Calculated properties

Task: estimate the PBEsol result for Fe₂SiP in Pmc2₁.
Answer: cell parameter a 2.829 Å, b 5.887 Å, c-axis lattice parameter 5.285 Å, mass density 6.443 g/cc, mean nearest-neighbour distance 2.243 Å and shortest nearest-neighbor distance 2.229 Å

Q: What does PBEsol give for Se at the Sb position (Se_Sb) in Al₂AsSb in R3m (on 1 of 7 sublattice sites)?
A: The cell parameter a is 4.161 Å, the c-axis lattice parameter is 20.46 Å, the mean dopant–neighbour distance over the 4 closest atoms is 2.550 Å and the relative variation of the volume per atom is -1.814 %.

Q: What does PBE give for C at the P position (C_P) (next to 2 Al, 1 Ga and 1 P) in Ga₂AlP₃ in C2/m (C doping level: 16.7%)?
A: The cell parameter a is 19.56 Å, the b is 3.704 Å, the c-axis lattice parameter is 6.778 Å, the mean dopant–neighbour distance over the 4 closest atoms is 2.036 Å and the relative variation of the volume per atom is -8.668 %.

Task: estimate the PBE result for Ga₃Al₂As₅ in R3m.
Answer: cell parameter a 4.062 Å and c-axis lattice parameter 49.67 Å

Task: estimate the PBE result for Pb at the Ga position (Pb_Ga) in Ta₃Ga₂ in P4/mbm (on 1 of 12 sublattice sites).
Answer: cell parameter a 6.973 Å, c-axis lattice parameter 3.539 Å, mean dopant–neighbour distance over the 9 closest atoms 2.811 Å and relative variation of the volume per atom 1.988 %

Q: What does PBEsol give for P substituting for S (site 1 of 3) in Cd2SSe in P1 (1 in 6)?
A: The cell parameter a is 4.206 Å, the b is 7.276 Å, the c-axis lattice parameter is 11.17 Å, the mean dopant–neighbour distance over the 4 closest atoms is 2.496 Å and the relative variation of the volume per atom is -0.104 %.

Task: estimate the PBEsol result for Ti at the Ta position (Ti_Ta) in ScTaO₄ (scandium tantalate) in I4₁md (on 1 of 6 sublattice sites).
Answer: cell parameter a 6.716 Å, c-axis lattice parameter 6.257 Å, mean dopant–neighbour distance over the 6 closest atoms 1.986 Å and relative variation of the volume per atom -0.530 %

Q: What does PBE give for C at the N position (C_N) (site 1 of 4) in alpha-silicon nitride in P31c (on 1 of 16 sublattice sites)?
A: The cell parameter a is 7.857 Å, the c-axis lattice parameter is 5.696 Å, the mean dopant–neighbour distance over the 3 closest atoms is 1.828 Å and the relative variation of the volume per atom is 1.442 %.

Task: estimate the r2SCAN result for C substituting for N (site 3 of 5) in Sc3InN4 in Pmmm (1 in 16).
Answer: cell parameter a 3.217 Å, b 4.584 Å, c-axis lattice parameter 12.88 Å, mean dopant–neighbour distance over the 6 closest atoms 2.312 Å and relative variation of the volume per atom 0.723 %

Q: What does PBE+D3(BJ) give for P at the S position (P_S) (site 3 of 3) in Mo₂S₃Se in Pmn2₁ (P doping level: 8.33%)?
A: The cell parameter a is 3.192 Å, the b is 12.04 Å, the c-axis lattice parameter is 5.522 Å, the mean dopant–neighbour distance over the 3 closest atoms is 2.415 Å and the relative variation of the volume per atom is -1.289 %.

Q: What does r2SCAN give for C at the N position (C_N) (site 4 of 4) in TaMoN₂ in P3m1 (C doping level: 6.25%)?
A: The cell parameter a is 2.899 Å, the c-axis lattice parameter is 11.51 Å and the relative variation of the volume per atom is 0.499 %.

Q: What does PBEsol give for Sb substituting for Ru in RuO2 in P42/mnm (1 in 8)?
A: The cell parameter a is 4.497 Å, the c-axis lattice parameter is 3.119 Å, the mean dopant–neighbour distance over the 6 closest atoms is 2.018 Å and the relative variation of the volume per atom is 2.213 %.